Calculated properties

formula & system & functional & remark & result \\
\hline
aqueous cleavage of the Si-O bond of Si(OH)3-OB(OH)3⁻ (a cluster model of borosilicate glass) by water (helped by NH3) & 3 additional explicit water molecules, 1 M etchant, associative pathway, not the lowest path found & r2SCAN-D4/SMD//B3LYP-D4 & this method missed its lab check & overall free-energy barrier ΔG‡ (25 °C, largest climb from the reactants or any earlier minimum) 59.4 kJ/mol \\
aqueous oxidation of the Si-As bond of SiF3-AsH2 (a cluster model of arsenic-doped silicon) by HO2⁻ & stepwise oxidative pathway, 1 M etchant, 3 added explicit waters & r2SCAN-D4/SMD//B3LYP-D4 & this method missed its lab check & overall free-energy barrier ΔG‡ (25 °C, largest climb from the reactants or any earlier minimum) 23.7 kJ/mol; log10 of the per-bond transition state theory rate in s⁻¹ at 25 °C in 1 M etchant 8.6 \\